Ho₃FeB₇ (Cmcm), (001) surface plane, terminated by Ho over B and, on the other side, terminated by B over B and HoFeB by r2SCAN meta-GGA => surface energy averaged over both terminations 2.47 J/m2, mean direction-averaged surface stress (tensile positive) 1.9 N/m
Y₄RhZn₂Al (R3̄m), (0001) surface plane, terminated by Zn over Y and, on the other side, terminated by Y over Rh by r2SCAN meta-GGA => surface energy averaged over both terminations 1.28 J/m2, mean direction-averaged surface stress (tensile positive) 1.8 N/m
Ta3Ni2Si (Fd-3m), (111) surface, ending in 3 Ta over Si and, on the other side, ending in 3 Ni over 3 Ta by r2SCAN meta-GGA => surface energy averaged over both terminations 2.83 J/m2, mean direction-averaged surface stress (tensile positive) 2.5 N/m
Ti₈C₅ (R3̄m), (0001) surface plane, terminated by 4 Ti over 4 C and, on the other side, terminated by C over 4 Ti by r2SCAN meta-GGA => surface energy averaged over both terminations 2.59 J/m2, mean direction-averaged surface stress (tensile positive) 0.2 N/m
NbCoRuZn (F-43m), (111) surface, ending in half a plane of Co over Zn and, on the other side, ending in half a plane of Co over Nb by r2SCAN meta-GGA => surface energy averaged over both terminations 2.63 J/m2, mean direction-averaged surface stress (tensile positive) 1.2 N/m
Mn₂Al₉ (P2₁/c), (001) surface plane, terminated by Al over 3 Al and, on the other side, terminated by Mn over Al by r2SCAN meta-GGA => surface energy averaged over both terminations 1.21 J/m2, mean direction-averaged surface stress (tensile positive) 1.7 N/m
Ba₃P₂ (Ia3̄), (110) surface plane, terminated by P over 2 Ba and, on the other side, terminated by Ba₂P over Ba by r2SCAN+rVV10 => surface energy averaged over both terminations 0.57 J/m2, occupied surface-state level above the bulk VBM 0.31 eV, mean direction-averaged surface stress (tensile positive) 0.3 N/m
MgNbPd₆ (P4/mmm), (101) surface plane, terminated by half a layer of MgPd over 2 Pd by r2SCAN meta-GGA => surface energy averaged over both terminations 1.97 J/m2, mean direction-averaged surface stress (tensile positive) 1.6 N/m
Ba3MnN3 (P63/m), (10-11) surface, ending in Ba over Ba and N by r2SCAN meta-GGA => surface energy averaged over both terminations 0.54 J/m2, mean direction-averaged surface stress (tensile positive) 0.0 N/m
Ba5SrAu5 (C2/m), (001) surface, ending in BaAu over Au and, on the other side, ending in Ba over BaAu by r2SCAN meta-GGA => surface energy averaged over both terminations 0.46 J/m2, mean direction-averaged surface stress (tensile positive) 0.2 N/m
Ca2ZrSi4O12 (P21/m), (001) surface, ending in 2 O over 2 Zr and, on the other side, ending in O over 2 O by r2SCAN meta-GGA => surface energy averaged over both terminations 1.47 J/m2, occupied surface-state level above the bulk VBM 0.70 eV, depth of empty surface states below the conduction band minimum 0.51 eV, mean direction-averaged surface stress (tensile positive) 0.7 N/m
TbCo₃B₂ (P6/mmm), (0001) surface plane, terminated by TbB₂ over 3 Co and, on the other side, terminated by 3 Co over TbB₂ by r2SCAN meta-GGA => surface energy averaged over both terminations 2.58 J/m2, mean direction-averaged surface stress (tensile positive) 1.7 N/m
Ca₂LaAg₂Al₇ (R3̄m), (101̄1) surface plane, terminated by Ag over 2 Al and, on the other side, terminated by Ca over Al by r2SCAN meta-GGA => surface energy averaged over both terminations 1.07 J/m2, mean direction-averaged surface stress (tensile positive) 1.3 N/m
CuCdF₄ (I4/mcm), (101) surface plane, terminated by F over Cu and, on the other side, terminated by F over Cd by r2SCAN meta-GGA => surface energy averaged over both terminations 0.66 J/m2, depth of empty surface states below the conduction band minimum 0.26 eV, mean direction-averaged surface stress (tensile positive) 0.2 N/m
Sc₂SeS (R3m), (0001) surface plane, terminated by half a layer of Se over Sc by r2SCAN meta-GGA => surface energy averaged over both terminations 1.25 J/m2, mean direction-averaged surface stress (tensile positive) 0.4 N/m
Sr2Ca3Ag2 (C2/m), (20-1) surface, ending in Sr over Sr and, on the other side, ending in Ca over Ag, Ca and Ag by r2SCAN meta-GGA => surface energy averaged over both terminations 0.49 J/m2, mean direction-averaged surface stress (tensile positive) 0.2 N/m
LaMnIrSi2 (I-4m2), (103) surface, ending in half a plane of Mn over Ir and, on the other side, ending in half a plane of Mn over Si by r2SCAN meta-GGA => surface energy averaged over both terminations 1.47 J/m2, mean direction-averaged surface stress (tensile positive) 0.7 N/m
La₃Te₄ (I4̄3d), (211) surface plane, terminated by Te over Te and La and, on the other side, terminated by Te over La by r2SCAN+rVV10 => surface energy averaged over both terminations 0.66 J/m2, mean direction-averaged surface stress (tensile positive) 0.7 N/m
A15 Mo3Ge (Pm-3n), (100) surface, ending in Mo over Mo2Ge and, on the other side, ending in Mo2Ge over Mo by r2SCAN meta-GGA => surface energy averaged over both terminations 2.58 J/m2, mean direction-averaged surface stress (tensile positive) 2.6 N/m
Y₄Ni₃Al (Pmm2), (001) surface plane, terminated by Y over Al and, on the other side, terminated by Y over Ni, Ni, Y and Y by r2SCAN meta-GGA => surface energy averaged over both terminations 0.90 J/m2, mean direction-averaged surface stress (tensile positive) 0.7 N/m
Hf2Ta2Al3 (P6/mmm), (10-10) surface, ending in Hf over 2 Al and, on the other side, ending in Ta2Al over Hf by r2SCAN meta-GGA => surface energy averaged over both terminations 2.24 J/m2, mean direction-averaged surface stress (tensile positive) 2.1 N/m
Co₂VSi (Fm3̄m), (100) surface plane, terminated by 2 Co over VSi and, on the other side, terminated by VSi over 2 Co by r2SCAN meta-GGA => surface energy averaged over both terminations 2.67 J/m2, mean direction-averaged surface stress (tensile positive) 4.2 N/m
YMgScSe₄ (Imma), (110) surface plane, terminated by half a layer of Mg over Se by r2SCAN+rVV10 => surface energy averaged over both terminations 0.61 J/m2, occupied surface-state level above the bulk VBM 0.25 eV, mean direction-averaged surface stress (tensile positive) 0.7 N/m
Ba₂Ir₃PdSb₄ (P4̄m2), (101) surface plane, terminated by PdSb over IrSb and, on the other side, terminated by 2 Ba over IrSb by r2SCAN meta-GGA => surface energy averaged over both terminations 0.87 J/m2, mean direction-averaged surface stress (tensile positive) 1.1 N/m
Si₇C (P4̄3m), (210) surface plane, terminated by Si over 2 Si and, on the other side, terminated by Si over SiC by r2SCAN meta-GGA => surface energy averaged over both terminations 1.33 J/m2, mean direction-averaged surface stress (tensile positive) 2.7 N/m
La₂Pd₂AsPO₂ (P4mm), (101) surface plane, terminated by As over PdO and, on the other side, terminated by P over PdO by r2SCAN meta-GGA => surface energy averaged over both terminations 0.87 J/m2, mean direction-averaged surface stress (tensile positive) 1.3 N/m
CaVO3 (C2/m), (110) surface, ending in half a plane of O over V and, on the other side, ending in half a plane of O over Ca by r2SCAN meta-GGA => surface energy averaged over both terminations 1.37 J/m2, mean direction-averaged surface stress (tensile positive) -1.9 N/m
B2 TiCo (Pm3̄m), (100) surface plane, terminated by Ti over Co and, on the other side, terminated by Co over Ti by r2SCAN meta-GGA => surface energy averaged over both terminations 2.71 J/m2, mean direction-averaged surface stress (tensile positive) 2.1 N/m
SrInAsO (P6₃mc), (101̄1) surface plane, terminated by O over Sr and, on the other side, terminated by In over As by r2SCAN meta-GGA => surface energy averaged over both terminations 0.84 J/m2, mean direction-averaged surface stress (tensile positive) -0.3 N/m
Sc₂MgSi₂ (P4/mbm), (100) surface plane, terminated by Mg over Si and, on the other side, terminated by Si over Sc by r2SCAN meta-GGA => surface energy averaged over both terminations 1.52 J/m2, mean direction-averaged surface stress (tensile positive) 1.3 N/m
SrRu₃O₁₂ (R3c), (011̄2) surface plane, terminated by O over O and, on the other side, terminated by O over RuO by r2SCAN meta-GGA => surface energy averaged over both terminations 0.094 J/m2, mean direction-averaged surface stress (tensile positive) 0.0 N/m
TbCu₄Au (F4̄3m), (111) surface plane, terminated by 3 Cu over Au and, on the other side, terminated by Tb over Cu by r2SCAN meta-GGA => surface energy averaged over both terminations 1.51 J/m2, mean direction-averaged surface stress (tensile positive) 1.9 N/m